Calculated properties

| crystal | system | method | remark | reaction energy per molecule relative to the uncoated surface and gas-phase molecules (negative = favorable) [eV] |
|---|---|---|---|---|
| clean AlN(10-10) surface | ordered monolayer of the carboxylic acid C9H18O2 (R-COOH → RCOO* + H*, R = octyl, H* on a surface anion), 3.24 molecules/nm², 1 per cell | optB88-vdW on rev-vdW-DF2 geometries | not checked against measurements | -5.50 |
| bare monoclinic ZrO2(-111) | ordered monolayer of the carboxylic acid C12H24O3 (R-COOH → RCOO* + H*, R = 11-hydroxyundecyl, H* on a surface anion), 2.25 molecules per nm², 1 per cell | optB88-vdW on rev-vdW-DF2 geometries | not checked against measurements | -3.63 |